Computed values

According to HSE, a random solid solution of GdAl0.875V0.125O3 (Pnma) has a computed electronic band gap of 3.1 eV.
According to HSE, a random solid solution of Sr2V0.5Fe0.5O4 (I4/mmm) has a computed electronic band gap of 1.9 eV.